Crystal  Method  Remark  Result
BAs(110) on top of CsICl<sub>2</sub>(10-11)  r2SCAN+rVV10  -  W<sub>sep</sub> 0.98 J/m^2; shortest nearest-neighbour distance across the interface 1.86 angstrom; interface dipole potential -0.38 eV
Fm-3m Pt(111) on P-3m1 TiS2(0001)  r2SCAN+rVV10  this method failed a lab check: work of separation  W<sub>sep</sub> 1.55 J/m^2
TiSi(110) on top of Nb<sub>5</sub>Te<sub>4</sub>(100)  r2SCAN+rVV10  -  W<sub>sep</sub> 0.95 J/m^2; shortest nearest-neighbour distance across the interface 2.47 angstrom; contact potential difference 0.04 eV
rhombohedral MoS<sub>2</sub>(0001) on top of SiC(111)B [F-43m]  r2SCAN+rVV10  -  W<sub>sep</sub> 0.72 J/m^2; shortest nearest-neighbour distance across the interface 2.27 angstrom; interface dipole potential -0.23 eV
film of Ru(0001) on CaZrO<sub>3</sub>(001)  r2SCAN+rVV10  this method failed a lab check: a work of adhesion's change between two substrates  W<sub>sep</sub> 1.63 J/m^2; W<sub>ad</sub> (capped at 2γ_metal) 1.63 J/m^2; wetting angle θ 120 deg
Ag<sub>2</sub>BaGeS<sub>4</sub>(001) on top of RbCaF<sub>3</sub>(100)  r2SCAN+rVV10  -  W<sub>sep</sub> 0.45 J/m^2; shortest nearest-neighbour distance across the interface 2.75 angstrom; interface dipole potential 2.19 eV
LaYO<sub>3</sub>(110) on top of Cs<sub>2</sub>PtC<sub>2</sub>(10-10)  r2SCAN+rVV10  -  W<sub>sep</sub> 0.66 J/m^2; shortest nearest-neighbour distance across the interface 2.84 angstrom; interface dipole potential 0.89 eV
P21 Te2O5(10-1) on P-3m1 Tm2O2S(0001)  r2SCAN+rVV10  -  W<sub>sep</sub> 1.07 J/m^2; shortest nearest-neighbour distance across the interface 1.99 angstrom; interface dipole potential 0.99 eV
K(110) on top of FeCo(110)  r2SCAN+rVV10  -  W<sub>sep</sub> 1.18 J/m^2; shortest nearest-neighbour distance across the interface 3.08 angstrom; contact potential difference -2.58 eV
AuSn<sub>4</sub>(010) on top of NdOCl(001)  r2SCAN+rVV10  this method failed a lab check: work of separation  W<sub>sep</sub> 0.28 J/m^2
BeS(111)B on top of WSe<sub>2</sub>(0001)  r2SCAN+rVV10  -  W<sub>sep</sub> 0.55 J/m^2; shortest nearest-neighbour distance across the interface 2.26 angstrom; interface dipole potential 1.24 eV
HoHg(110) on top of A15 W(110)  r2SCAN+rVV10  -  W<sub>sep</sub> 3.47 J/m^2; shortest nearest-neighbour distance across the interface 2.77 angstrom; contact potential difference -0.97 eV
Ga(001) on top of Ga<sub>2</sub>Te<sub>5</sub>(101)  r2SCAN+rVV10  this method failed a lab check: work of separation  W<sub>sep</sub> 0.67 J/m^2
BaMoO<sub>3</sub>(110) on top of CdSnP<sub>2</sub>(110)  r2SCAN+rVV10  this method failed a lab check: work of separation  W<sub>sep</sub> 1.28 J/m^2
Fddd TiGe2(111) on Pnma Ca2Sn(100)  r2SCAN+rVV10  this method failed a lab check: work of separation  W<sub>sep</sub> 1.32 J/m^2
film of In(101) on LiGaO<sub>2</sub>(010)  r2SCAN+rVV10  this method failed a lab check: a work of adhesion's change between two substrates  W<sub>sep</sub> 0.96 J/m^2; W<sub>ad</sub> (capped at 2γ_metal) 0.96 J/m^2
Ir<sub>2</sub>Si(010) on top of LaSb<sub>5</sub>O<sub>12</sub>(10-14)  r2SCAN+rVV10  this method failed a lab check: work of separation  W<sub>sep</sub> 1.77 J/m^2
Pt(001) on TiO2(001) (anatase structure)  r2SCAN+rVV10  this method failed a lab check: a work of adhesion's change between two substrates  W<sub>sep</sub> 1.43 J/m^2; W<sub>ad</sub> (capped at 2γ_metal) 1.43 J/m^2; wetting angle θ 115 deg
GeS(001) on top of TlCl(100)  r2SCAN+rVV10  -  W<sub>sep</sub> 0.22 J/m^2; shortest nearest-neighbour distance across the interface 3.35 angstrom; interface dipole potential 0.41 eV
MgCu<sub>2</sub>(111) on top of PbS(111)  r2SCAN+rVV10  this method failed a lab check: work of separation  W<sub>sep</sub> 1.51 J/m^2
film of W(110) on WSi<sub>2</sub>(001)  r2SCAN+rVV10  -  W<sub>sep</sub> 5.02 J/m^2; W<sub>ad</sub> (capped at 2γ_metal) 5.02 J/m^2; wetting angle θ 73 deg; interlayer distance at the interface 2.02 angstrom
LaNbO<sub>4</sub>(110) on top of CaSO<sub>4</sub>(001)  r2SCAN+rVV10  -  W<sub>sep</sub> 0.75 J/m^2; shortest nearest-neighbour distance across the interface 2.37 angstrom; interface dipole potential -1.51 eV
Nb<sub>2</sub>Se<sub>9</sub>(001) on top of Cs<sub>2</sub>S(001)  r2SCAN+rVV10  -  W<sub>sep</sub> 0.51 J/m^2; shortest nearest-neighbour distance across the interface 2.18 angstrom; interface dipole potential 1.76 eV
R-3m KLaS2(10-14) on C2/m As2Te3(001)  r2SCAN+rVV10  -  W<sub>sep</sub> 0.34 J/m^2; shortest nearest-neighbour distance across the interface 2.37 angstrom; interface dipole potential -0.71 eV
NiSi<sub>2</sub>(110) on top of InGa<sub>3</sub>N<sub>4</sub>(010) [wurtzite (11-20)]  r2SCAN+rVV10  this method failed a lab check: work of separation  W<sub>sep</sub> 1.68 J/m^2
R-3 CrCl3(0001) on P-4m2 AlInP2(100) [zincblende (110)]  r2SCAN+rVV10  -  W<sub>sep</sub> 0.21 J/m^2; shortest nearest-neighbour distance across the interface 3.56 angstrom; interface dipole potential -0.04 eV
Fm-3m ScSe(100) on P4/mmm MnIr(112)  r2SCAN+rVV10  -  W<sub>sep</sub> 2.65 J/m^2; shortest nearest-neighbour distance across the interface 2.48 angstrom; contact potential difference -1.36 eV
I-42d AgGaS2(103) on I-42d AgGaSe2(103)  r2SCAN+rVV10  -  W<sub>sep</sub> 1.33 J/m^2; smallest atom-to-atom distance between the two slabs 2.29 angstrom; interface dipole energy -0.37 eV
film of Bi(0001) on Li<sub>2</sub>CO<sub>3</sub>(001)  r2SCAN+rVV10  this method failed a lab check: a work of adhesion's change between two substrates  W<sub>sep</sub> 0.23 J/m^2; W<sub>ad</sub> (capped at 2γ_metal) 0.23 J/m^2
Zr<sub>2</sub>Si(101) on top of ZnO(10-10)  r2SCAN+rVV10  this method failed a lab check: work of separation  W<sub>sep</sub> 2.41 J/m^2
Sn(100) on LiGaO2(010) (β-NaFeO2 structure)  r2SCAN+rVV10  this method failed a lab check: a work of adhesion's change between two substrates  W<sub>sep</sub> 0.89 J/m^2; W<sub>ad</sub> (capped at 2γ_metal) 0.89 J/m^2; wetting angle θ 60 deg
film of Rh(001) on VN(001)  r2SCAN+rVV10  -  W<sub>sep</sub> 3.08 J/m^2; W<sub>ad</sub> (capped at 2γ_metal) 3.08 J/m^2; wetting angle θ 90 deg; interlayer distance at the interface 1.82 angstrom